Calculated properties

At the BEEF-vdW level, a Cl-for-Te substitution (site 1 of 2) in Sc8Bi3AsTe4 [R-3m] (substituted fraction x = 1/8) (remark: doubtful: it includes the strain energy of another functional's geometry) shows an energy of substitution of -0.3 eV.
At the HSE06 level, ScPdCuSn [F-43m] (remark: doubtful: it includes the strain energy of another functional's geometry) shows a ΔEf of -0.8 eV per atom.
At the PBEsol level, the (110) V4MnAl surface [P4/mmm] (thickness t = 4.2 Å) shows a vacuum work function of 4.6 eV.
According to r²SCAN, Ag substituting for Rh (site 1 of 3) in La2Rh4Ge3Si [P-4m2] (1 in 16) has a lattice parameter along the a axis of 4.281 Å, a c of 10.10 Å, an average distance from the dopant site to its 4 nearest neighbors of 2.612 Å and a relative change in mean atomic volume of 0.799 %.
At the PET-OMat-S (machine-learned potential) level, a Co-for-Cu substitution in MoCuAl4 [P4/mmm] (substituted fraction x = 1/4) shows an energy of substitution of -0.2 eV.
According to r²SCAN, a neutral vacancy on the Pd sublattice (site 2 of 4) in Y2TiPd9 [P4/mmm] (pure-element reservoirs, 24-atom supercell) has a formation enthalpy of 1.6 eV.
According to AM05, the (11-20) BaCaCu2Si2 surface [P-3m1] (thickness t = 6.1 Å) has a mean density of states in a window of roughly ±0.2 eV centred on EF of 0.912 states/eV per atom.
At the PET-MAD-S 1.6 (machine-learned potential) level, ZrGa2Al3 [C2/c] shows a compression modulus of 91 GPa.
At the r²SCAN level, a neutral Se-on-S antisite (site 2 of 5) in HgZn6S5Se2 [R3m] (42 atoms/cell) shows a calculated largest spacing between adjacent energy levels near the Fermi level of 0.742 eV and a calculated energy of the lowest unoccupied state relative to the highest occupied state of 0.742 eV.
At the PBEsol level, BaCoF6 [R-3m] (remark: doubtful) shows a ΔEf of -2.6 eV per atom.
At the MS-B86bl level, a freestanding sheet of W2ReS3Se3 [Cm] (1-layer-thick film) shows a mean density of states in a window of roughly ±0.2 eV centred on EF of 0.506 states/eV per atom.
At the HSE06 level, Sc8RuCu2 [C2/m] shows a calculated band gap Eg of 0.0 eV.